Computed values

Se at a substitutional site in diamond cubic Si (charge +1, spin 1/2, about Td symmetry, nucleus: Si with 4 Si at 2.34 to 2.36 Å, 2.34 Å from the atom with the most spin, mean of 12 alike) was studied in HSE06 hybrid DFT (remark: the isotropic part lacks core polarization), where its A$_{iso}$(²⁹Si) equals 5.26 MHz and its axial component b of the ²⁹Si hyperfine tensor (A∥ = a + 2b) equals 0.23 MHz.
A complex of a Mg atom occupying a Si lattice site and a missing Si atom in 4H-SiC [P6$_{3}$mc, #186] (4H polytype, charge +1, spin 3/2, on the quasi-cubic site of Si and the quasi-cubic site of Si, about C1 symmetry, nucleus: Si with 4 C at 1.84 to 1.89 Å, 1.84 Å from the atom with the most spin) was studied in r²SCAN on HSE06 geometries (remark: a state with opposed spins is lower; the ground state is unsure; the isotropic part lacks core polarization), where its A$_{iso}$(²⁹Si) equals 12.0 MHz and its axial component b of the ²⁹Si hyperfine tensor (A∥ = a + 2b) equals 0.25 MHz.
C on Si's site next to Ge on Si's site in α-quartz SiO2 [P3221] (charge -1, spin 1/2, about C1 symmetry, nucleus: Si with 4 O at 1.58 to 1.63 Å, 3.25 Å from the atom with the most spin) was studied in HSE06 hybrid DFT (remark: this charge is never the stable one; the isotropic part lacks core polarization), where its A$_{iso}$(²⁹Si) equals -28.9 MHz and its axial component b of the ²⁹Si hyperfine tensor (A∥ = a + 2b) equals -1.44 MHz.
A complex of a C atom occupying a N lattice site and a C atom occupying a Si lattice site in beta-Si$_{3}$N$_{4}$ (charge 0, spin 1/2, on the N site with 3 Si at a mean 1.73 Å, about Cs symmetry, nucleus: Si with 3 N at 1.73 to 1.75 Å and 1 C at 1.86 Å, 1.86 Å from the atom with the most spin) was studied in DD-PBE0 on HSE06 geometries (remark: the isotropic part lacks core polarization), where its A$_{iso}$(²⁹Si) equals 43.2 MHz and its axial component b of the ²⁹Si hyperfine tensor (A∥ = a + 2b) equals -1.51 MHz.
Within r²SCAN on HSE06 geometries, a native Si interstitial in zinc-blende Si$_{0.5}$Ge$_{0.5}$ (an ordered alloy, charge -1, spin 1/2, about C1 symmetry, nucleus: Si with 4 Ge at 2.38 to 2.40 Å, 5.17 Å from the atom with the most spin, the lower in isotropic coupling's size of 2 such) (remark: the state is in doubt; probably depends on the cell's size; the isotropic part lacks core polarization) is found to have an A$_{iso}$(²⁹Si) of -43.2 MHz and an axial component b of the ²⁹Si hyperfine tensor (A∥ = a + 2b) of -0.60 MHz.